Q: What does DFT-r2SCAN give for As on Ga's site with added H near the interface of Al2O3 on cation-terminated In0.5Ga0.5As(001) (0.6 Å inside In0.5Ga0.5As from interface 1, the cation-terminated top In0.5Ga0.5As (001) surface capped by Al2O3) (remark: one site in one model; the passivant doesn't stay bonded at the defect; not checked against measurements)?
A: The detachment energy of hydrogen as a free atom, with the charge state staying at +2 is 1.72 eV and the detachment energy of hydrogen as a free atom, with the charge state staying at 0 is 1.96 eV.

Task: estimate the r2SCAN+rVV10 result for the band of the symmetric C-H stretch of CH3 bonded to N (2 modes per cell) at the reacting site after the step SiMe3(NMe2) → SiMe3* + NMe2* on pristine Au(111) (cell covering 1.2 square nanometres) (remark: such values missed their lab check in r2SCAN+rVV10; the real surface's full reconstruction is left out; the product may have lower forms).
Answer: intensity-weighted band centre (harmonic) 2929 cm^-1, Morse estimate of the anharmonic vibrational wave number 2782 cm^-1 and harmonic freq. (deuterated, H → D) 2100 cm^-1

Q: What does LAK with a full core hole on r2SCAN geometries give for an O atom (neighbours Ga at 1.82 Å (which has 4 O), Ga at 1.97 Å (5 O), Ga at 2.11 Å (5 O), Ga at 2.24 Å (5 O)) in amorphous oxide of Ga and Zn in the atomic ratio 2:1 (non-defective cell, melt-quench realization 5, spectrum broadened by 1 eV, photon energies calibrated using the experimental ZnO peak) (remark: such values missed their lab check; a learned potential made the glass)?
A: The O K-edge absorption threshold (taken at a cross-section of 0.25 Mb) is 532.33 eV, the center of mass of the O K-edge XAS spectrum between 528 and 548 eV is 538.95 eV, the photon energy of the 1st of 3 absorption maxima at the oxygen K edge is 535.4 eV, the energy position of oxygen K-edge XANES peak 2 of 3 is 539.0 eV and the energy of the 3rd of 3 peaks in the O K-edge XAS spectrum is 547.1 eV.

Q: What does rev-vdW-DF2 give for the sublimation 1/3 Sn3(Me)6S3(s) → SnC2H6S(g) (molecular P43212 phase with a 4-formula-unit primitive cell) (remark: this method missed its lab check on differences between like compounds; this functional's sublimation energies depend on the pseudopotentials)?
A: The heat of sublimation at 298 K is 199.5 kJ mol⁻¹.